DFT results

r2SCAN run on CaPdZn₄ in No. 216 finished: Ca-3d N(EF) per eV per Ca atom = 0.035, Pd-4d N(EF) per eV per Pd atom = 0.036, Zn-3d N(EF) per eV per Zn atom = 0.001